{"compound": "Pt4NiCu3", "space_group": "#123", "system": "-1.5% uniaxial strain parallel to [100]", "method": "PBEsol", "magnetization M [μB per atom]": 0.18}
{"compound": "TiFe2Ge", "space_group": "Fm-3m", "system": "on the lattice of HfFe2Ge", "method": "mBJ", "remark": "doubtful", "magnetization M [μB per atom]": 0.60}
{"compound": "MnO2", "space_group": "Pnnm", "system": "+1% biaxial strain in the (001) plane", "method": "LDA", "magnetization M [μB per atom]": 0.00}
{"compound": "SnVS2Se2", "space_group": "#164", "method": "LDA", "magnetization M [μB per atom]": 0.13}
{"compound": "La2FeAlO6", "space_group": "#12", "system": "+3% (001) biaxial strain, out-of-plane dimension fixed", "method": "r2SCAN", "magnetization M [μB per atom]": 0.50}
{"compound": "CsMnFeO6", "space_group": "P-31m", "method": "r2SCAN", "remark": "not the ground state", "magnetization M [μB per atom]": 0.44}
{"compound": "MnPb4", "space_group": "#69", "system": "ε_biax = -1% in the (001) plane", "method": "PBEsol", "remark": "not the ground state", "magnetization M [μB per atom]": 0.00}
{"compound": "K4NiO4", "space_group": "C2/m", "method": "PBEsol", "magnetization M [μB per atom]": 0.22}
{"compound": "CoCrCl6", "space_group": "#148", "method": "HSE03", "magnetization M [μB per atom]": 0.12}
{"compound": "β-USi2", "system": "ε_biax = +1% in the (10-10) plane", "method": "PBEsol", "magnetization M [μB per atom]": 0.52}
{"compound": "GdCuSi", "space_group": "#194", "system": "ε_biax = -1.5% in the (10-10) plane", "method": "PBEsol", "magnetization M [μB per atom]": 2.36, "lab value": "unstrained GdCuSi (AlB2 type, P6/mmm): saturation moment per atom = 2.3 μB"}
{"compound": "NdAgSeTe", "space_group": "#166", "method": "HSE06", "magnetization M [μB per atom]": 0.75}
{"compound": "Dy3Ag3Si2Ge", "space_group": "P-62m", "method": "r2SCAN", "magnetization M [μB per atom]": 1.63}
{"compound": "TaRuCoGa", "space_group": "#216", "system": "ε_biax = +2% in the (111) plane", "method": "HSE06", "magnetization M [μB per atom]": 0.25}
{"compound": "Fe13Ge3", "space_group": "#221", "system": "ε_biax = -0.75% in the (001) plane", "method": "r2SCAN", "magnetization M [μB per atom]": 2.09}
{"compound": "TiVO3", "space_group": "#161", "method": "PBEsol", "magnetization M [μB per atom]": 0.00}